formula  system  functional  remark  result
interstitial B at the (211) twin boundary in θ-CuAl2  solute concentration per unit boundary area: 2.71 nm⁻²  r2SCAN + Landauer transport  this method missed its lab check on pure metals' clean boundaries; may include another fault beside the boundary; the solute changed the boundary's structure; may not be converged  solute-induced increase in specific grain boundary resistance 0.194 fΩ m²; resistance-area product 1.11 fΩ m²; average probability of electron reflection 51.3 %; areal Landauer conductance 0.4631 ×10¹⁵ S/m²
H interstitial in amorphous In-Zn-O (In:Zn = 1:1)  Fermi level at the conduction band edge, relative to ½H2  r2SCAN  a learned potential made the glass; not checked against measurements  sample-to-sample standard deviation of the lowest-energy-site formation energy, charge state +1 0.15 eV; standard deviation across samples of the formation energy at the most stable site in charge state -1 (hydride only for charge -1) 0.23 eV
amorphous InGaZnO4 cooled from the melt at 270 K/ps  Zn atom (bonded to 4 O; 2.55 Å from the defect) at interstitial H (charge +1; as a hydroxyl; nearest metals Zn at 2.6 Å, Ga at 2.7 Å, In at 2.7 Å, Zn at 2.7 Å and Zn at 2.8 Å)  r2SCAN  not checked against measurements; a learned potential made the glass; without the cell's charged background, about 0.2 eV higher per unit of positive charge; with the core hole its sign may differ  Zn 1s BE shift (initial state only) vs. mean Zn BE of the defect-free film 0.33 eV; change in the atom's initial-state Zn 1s binding energy on introducing the defect 0.20 eV
amorphous Si3N4, surface groups: 4.3 NH2/nm² + 4.3 NH/nm²  tetrakis(dimethylamido)hafnium adsorbed on a full inhibitor layer of butanal (bound by butanal → C4H8O*; 0.9 per nm²), 1.16 nm² surface unit cell  transition-state theory on r2SCAN+rVV10  not checked against measurements; one patch of a glass that a learned potential made; the slab has a lower form; with estimated vibrations  log10 of the rate coefficient for molecular desorption in s⁻¹ at 150 °C 10.9